Q: What does PBE give for Cs2CuF4 (Cmce)?
A: The crystal density is 4.55 g/cm3, the energy above the convex hull of competing phases is -35 meV atom⁻¹ and the E_coh is 3.64 eV per atom.

Task: estimate the r2SCAN result for V4InAlC2 (P-6m2).
Answer: crystal density 6.11 g/cm3, energy above the convex hull of competing phases 13 meV atom⁻¹, E_coh 5.49 eV per atom and DOS(EF) 0.61 per eV per atom

Task: estimate the r2SCAN result for BaCu2As4 (I4/mmm).
Answer: crystal density 5.92 g/cm3, E_coh 3.44 eV per atom and DOS(EF) 0.26 per eV per atom

Q: What does r2SCAN give for Li3Hg (Pm-3m)?
A: The crystal density is 5.24 g/cm3, the energy above the convex hull of competing phases is 21 meV atom⁻¹, the E_coh is 1.56 eV per atom and the DOS(EF) is 0.36 per eV per atom.